Computed values

monoclinic HfO2 in P21/c, palladium-for-hafnium substitution, net spin moment: 0 μB for charge -2, 1 μB for charge -3 by DFT-r2SCAN (remark: such values missed their lab check) → reorganisation energy λ for q = -2, starting at the q = -3 equilibrium geometry 1.17 eV, mean number of phonons emitted (Huang–Rhys factor) on relaxing in charge state -2 from the charge -3 geometry 22, effective harmonic phonon energy of the q = -2 potential energy curve in the -2/-3 configuration coordinate diagram 47 meV, reorganisation energy λ for q = -3, starting at the q = -2 equilibrium geometry 1.12 eV, mean number of phonons emitted (Huang–Rhys factor) on relaxing in charge state -3 from the charge -2 geometry 23, effective harmonic phonon energy of the q = -3 potential energy curve in the -2/-3 configuration coordinate diagram 42 meV
interstitial N at the Σ3 (112)[1-10] symmetric tilt grain boundary in RuAl with the CsCl structure, solute concentration at the boundary of 1 atom/0.87 nm² by DFT-r2SCAN (remark: not checked against measurements; the host has moments that may be an artifact) → ΔE_seg for the preferred segregation site, vs an interstitial site in bulk RuAl (<0 = bound) -1.01 eV
low-density a-InGaZnO4 (ρ = 5.53 g/cm³), Ga atom (bonded to 5 O at 1.88 to 2.00 Å), pristine structure from quench run 3 by LAK on r²SCAN geometries (remark: such values missed their lab check; a learned potential made the glass; the sign means little, as η is near 1) → ⁷¹Ga QCC (C_Q) -10.5 MHz
Ti(CH3)Cl2 adsorbate on (021)-oriented C49 TiSi2 terminated by its Si plane (lattice constants a < c < b) by rev-vdW-DF2 (remark: the surface itself rearranges) → max. Ti-Cl bond length (adsorbate) 2.34 Å
Mo(110) (clean surface), GaCl3 adsorbed on a full inhibitor layer of butanethiol (bound by BuSH → C4H9S* + ½ H2; 5.9 per nm²), less one molecule per cell,, 1.54 nm² supercell by rev-vdW-DF2//r²SCAN+rVV10 (remark: not checked against measurements) → adsorption energy for molecular (undissociated) adsorption, negative if favourable -0.36 eV
reactant complex of the gas-phase reaction MoCp2 + SiH3OH → MoH(OSiH3)Cp2, triplet; second reactant: a molecular model of a lone silanol, in its smallest model; surface modeled: silica by ωB97X-D3(BJ) → ΔS with respect to the free reactants at 298 K and 1 bar -143.4 J/(mol K), total Hirshfeld charge of the reactant 1 fragment 0.09 e, spin density summed over the first reactant's atoms 1.97
atomic I adlayer on Al-terminated θ-CuAl2(001), surface cell area 1.46 nm² by RPBE//rev-vdW-DF2 (remark: not checked against measurements) → mean formation energy per adsorbate at 0.7 per nm², against I2(g) -1.45 eV, mean formation energy per adsorbate at 1.4 per nm², against I2(g) -1.43 eV, mean formation energy per adsorbate at 2.7 per nm², against I2(g) -1.40 eV, mean formation energy per adsorbate at 4.1 per nm², against I2(g) -1.37 eV, mean formation energy per adsorbate at 4.8 per nm², against I2(g) -1.32 eV, mean formation energy per adsorbate at 5.5 per nm², against I2(g) -1.26 eV
diamond-cubic Ge in Fd-3m, yttrium at a substitutional site, lowest formation energy configuration for each q by DFT-HSE06 → transition level (1+/1-) above Ev 0.06 eV, ∂(ε(+1/-1) − E_VBM)/∂P -10 meV/GPa, shift per unit pressure of the (+1/-1) trap depth measured from the conduction band edge, EC − ET 61 meV/GPa
zircon-type HfO4Si, phosphorus-for-silicon substitution, charge 0, spin 1/2, about C2 symmetry, nucleus: Hf with 8 O at 2.11 to 2.28 Å, 3.72 Å from the atom with the most spin, mean of 2 alike by DFT-HSE06 (remark: this charge is never the stable one; the isotropic part lacks core polarization) → isotropic hyperfine coupling constant of ¹⁷⁷Hf 5.17 MHz, ¹⁷⁷Hf anisotropic hyperfine parameter b (A∥ = a + 2b) 0.33 MHz
a-Al2O3 with 7.2 F/nm², reaction F* + RuO4 → RuO4F* (bound by one of its O in the place of that F), 1.11 nm² surface unit cell, gas-phase pressure of 10 Pa by transition-state theory on HSE06-D3(BJ)//r²SCAN+rVV10 (remark: r2SCAN+rVV10 missed its lab check on sticking probabilities; one patch of a glass that a learned potential made; the slab has a lower form) → Arrhenius Ea of the reaction from the adsorbed state at 250 °C 1.09 eV, log10(k/s⁻¹) from the adsorbed state at 250 °C 1.6, log10(k_−1/s⁻¹) for the reverse step at 250 °C 10.2, log10 of forward reaction events per site per second at 250 °C, disregarding the reverse reaction -2.5
Ti(N(CH3)2) adsorbed on Al-terminated γ-TiAl(110) by rev-vdW-DF2 → q_ads (Bader) -0.01 e, work function shift on adsorption at 1 adsorbate per 1.37 nm² -0.61 eV, highest-frequency harmonic mode of the adsorbate 2992 cm⁻¹
H-saturated Si0.5Ge0.5(100)-(2×1) with one H per dimerized surface atom, band of the bend of GeH bonded to Ge and two Si (2 modes per cell) at the reacting site before the step Si-H* + Hf(NMe2)4 → Si-Hf(NMe2)3* + HNMe2, cell area 1.2 nm² by r²SCAN+rVV10 (remark: one random arrangement of the alloy) → intensity-weighted band center in the harmonic approximation 565 cm⁻¹, harmonic wavenumber with deuterium substituted for hydrogen 405 cm⁻¹
wurtzite AlN with Hf on 18.8% of the cation sites and compensating vacancies on 6.25% of the cation sites, stress-free, one quasi-random Al36Hf9N48 cell by r²SCAN+rVV10 → mass per unit volume 5.072 g/cc, effective polar phonon frequency for E ⊥ c 621 cm⁻¹, c-axis effective polar phonon wavenumber 420 cm⁻¹
amorphous In-Ga-Zn oxide (In:Ga:Zn = 2:1:3), O atom (bonded to 1 In, 1 Ga and 2 Zn; to 1 Ga and 2 Zn without the defect; 3.42 Å from the defect) at an O vacancy (charge 0; the missing O was bonded to 1 In, 1 Ga and 2 Zn; nearest metals Zn at 1.7 Å, In at 1.7 Å, Ga at 2.0 Å, Zn at 2.4 Å and Zn at 3.5 Å) by HSE06 on r²SCAN geometries (remark: such values missed their lab check; a learned potential made the glass; it may ionize in a larger cell; includes a lasting rearrangement of the glass) → ¹⁷O quadrupole coupling C_Q (eQV_zz/h) -2.82 MHz
H_i in a supercell of m-HfO2(010) between TiN(001) electrode slabs, at a distance of 7.8 Å from the surface atomic plane of the electrode at interface 1, within monoclinic HfO2, areal concentration 9.4×10¹³ cm⁻² by LAK (remark: one site in one model; only one void was searched; not checked against measurements) → E_form (EF = electrode Fermi level, μ referenced to molecular H2) 0.51 eV
hydroxylated monoclinic ZrO2(-111), with 4.5 bridging OH per nm², surface O atom (bonded to 2 Zr, and to Hf of the adsorbate; 0.3 Å below the adsorbate-free surface's top heavy atom) beside the adsorbed product of the step O-H* + HfCl4 → O-HfCl3* + HCl, coverage 0.75 per nm² by r²SCAN on r²SCAN+rVV10 geometries (remark: the product may have lower forms) → ground-state QTAIM charge of O -1.28 e, Bader charge of O with the core hole (hole charge included) -0.79 e
monoclinic (P21/c) Hf0.5Zr0.5O2 with Mg on 3.12% of the cation sites and compensating vacancies on 1.56% of the O sites, clamped to the polar phase's (111) plane at -2% biaxial strain, in its own lowest orientation, one quasi-random Zr16Hf15MgO63 cell by DFT-PBEsol (remark: not checked against measurements; the monoclinic phase is strongly distorted) → shortest cell edge in the pseudocubic setting 5.038 Å, intermediate-length cell edge in the pseudocubic setting 5.148 Å, length of the longest pseudocubic cell edge 5.336 Å
H loss from cyclo[CH2CH2CH2CHCH]* to the surface, giving cyclo[CH2CH2CHCHCH]* + H*, on Ru(10-11) by rev-vdW-DF2 (remark: this method missed its lab check) → activation barrier relative to the adsorbed reactant 0.14 eV, saddle-point energy with respect to the gaseous reactant -1.65 eV
the gas-phase dissociation FeBr(CO) → Fe(CO) + Br by ωB97M-V//ωB97X-D3(BJ) (remark: not checked against measurements; a ground state's spin is unsure) → D_0 4.36 eV
Ce-doped polar orthorhombic Hf0.5Zr0.5O2 (Pca2₁) with Ce on 6.25% of cation sites, -1% biaxial strain relative to the polar phase's (001) plane, lowest-energy orientation for this phase, one Hf15Zr15Ce2O64 SQS cell by DFT (LDA) (remark: not checked against measurements) → total energy relative to the ferroelectric orthorhombic (Pca2_1) film 0.0 meV per formula unit
amorphous indium gallium zinc oxide with an atomic ratio of In:Ga:Zn = 4:2:3, In atom (bonded to 5 O; 3.93 Å from the defect) at an O vacancy holding one H (charge -1; as H on metal; the missing O was bonded to 2 In and 2 Zn; nearest metals Zn at 1.8 Å, Zn at 1.9 Å, In at 2.1 Å, In at 2.5 Å and Zn at 3.6 Å) by LAK on r²SCAN geometries (remark: such values missed their lab check, which had only other elements; a learned potential made the glass; it may ionize in a larger cell; metals trap two of the electrons, and in HSE06 such forms are almost never as stable as charge +1) → C_Q(¹¹⁵In) 188 MHz
CdSe in F-43m, slip by 1/2[1-10] on (110) by DFT-r2SCAN → length of the slip vector, b 4.337 Å
amorphous In-Ga-Zn oxide (In:Ga:Zn = 1:3:6), O atom (bonded to 1 Ga and 3 Zn; 3.81 Å from the defect) at interstitial H (charge -1; as a hydroxyl; nearest metals Zn at 2.4 Å, Zn at 2.4 Å, In at 2.6 Å, Zn at 2.7 Å and Zn at 2.7 Å) by DFT-r2SCAN (remark: such values missed their lab check; a learned potential made the glass; metals trap two of the electrons, and in HSE06 such forms are almost never as stable as charge +1) → ¹⁷O quadrupole coupling C_Q (eQV_zz/h) -2.15 MHz, asymmetry parameter η of the electric field gradient tensor 0.32
vacancy-compensated Hf-doped rocksalt Al0.75Sc0.25N (Hf on 12.5% and vacancies on 4.17% of all cation sites), cell and ions relaxed to zero stress, single Al28Sc12Hf6N48 SQS cell by DFT (LDA) (remark: not checked against measurements) → lattice constant a 4.217 Å
gas-phase dissociation GaH(NEtMe)⁻ → Ga(NEtMe) + H⁻ by ωB97M-V//ωB97X-D3(BJ) (remark: not checked against measurements) → fragmentation energy at 0 K 1.86 eV
Si3N4 on polar GaN surfaces, N atom (bonded to 1 H at 1.03 Å, 2 Si at 1.84 to 2.10 Å and 1 Ga at 2.03 Å; 3.4 Å from the defect's centre; 1.4 Å into the amorphous Si3N4 from the interface at the Ga face (0001) of GaN) at a Ga dangling bond (backed by three N) (charge -1; 0.5 Å into the GaN from the interface at the Ga face (0001) of GaN) in a stack by PBEsol ΔSCF on HSE06 geometries (remark: atoms' shifts narrowly missed their lab check; one small model of the interface; the defect has rebonded away from its first site) → N 1s binding energy shift with respect to the same atom without the defect -0.99 eV, N 1s ΔBE, initial-state part (with defect minus without, same atom) -0.88 eV, final-state relaxation contribution to the N 1s BE shift vs. the same atom with no defect -0.11 eV
NTi in Fm-3m, randomly located titanium vacancy defects (V_Ti), 12.0 defects per 100 lattice sites, i.e. 24% of the Ti sublattice by LDA on PBEsol geometries → N(EF) 0.11 states/(eV atom)
polar orthorhombic (Pca21) HfO2 with Al on 6.25% of the cation sites and compensating vacancies on 1.56% of the O sites, (001) film at -1% biaxial strain, one quasi-random Hf30Al2O63 cell, single domain, axis 1 the long one and 3 along the polarization as counted from fluorite by DFT (LDA) (remark: not checked against measurements) → C11 407 GPa, C22 417 GPa, C33 433 GPa, C23 153 GPa, C13 134 GPa, C12 183 GPa
Si DB with Si_2O backbonding near the HfO2/Si(001) interface, 0.4 Å into the Si from interface 1, the upper (001) face of Si against HfO2, total charge +1, reaction: Si-H + H on an anion → bare Si + H2 by DFT-r2SCAN (remark: one path at one site in one model; the same calculation in HSE06 missed its lab check) → initial-state energy EIS referenced to an isolated neutral DB, H2(g) and a hole at the silicon valence band edge -2.14 eV
Cl adatom on free-standing monolayer h-BN by r²SCAN+rVV10 + spin-orbit coupling (remark: the conduction band edge is a weakly bound state; such values missed their lab check) → donor level (1+/0) below Ec 6.09 eV, acceptor level (0/1-) below Ec 3.47 eV
wurtzite ZnO containing 33.3 at.% magnesium relative to total cations, (0001) film, -3% epitaxial strain, one Zn32Mg16O48 SQS supercell by DFT-PBEsol (remark: not checked against measurements) → lattice constant a 3.147 Å, unit-cell edge c 5.333 Å
layered hexagonal phase of AlN with a gadolinium cation fraction of 16.7%, constrained to stay flat, -2% biaxial strain relative to the wurtzite phase's (0001) plane, one Al40Gd8N48 SQS cell by DFT-PBEsol (remark: not checked against measurements) → lattice constant a 3.169 Å, unit-cell edge c 5.024 Å